Calculated properties

Crystal; Space group; Theory; Refractive index at 589 nm (along a); Refractive index at 589 nm (along b); Refractive index at 589 nm (along c)
AuCoNa₂O₄; Amm2, #38; r²SCAN+U shifted to the HSE06 gap; 2.35; 1.69; 2.11